Simulation summary

[r²SCAN] Heusler Co2FeGe(331) surface (#225): surface energy = 2.2 J/m²
[r2SCAN, with independent particles] yttrium indium nitride Y3InN (#221): film's extinction coefficient k at 365 nm = 2.21, film's refractive index n at 365 nm = 1.84
[r2SCANh] calcium gallium sulfide CaGa2S4 (#70): theoretical least direct gap = 3.91 eV, theoretical band gap with spin-orbit coupling = 3.88 eV, density = 3.31 g/cm³, energy above competing phases = -38 meV/atom [experimental value: band gap 4.2 eV (orthorhombic)]
[r²SCAN] Ruddlesden-Popper Sr3Fe2O6(001) surface (#139): ionization potential = 3.7 eV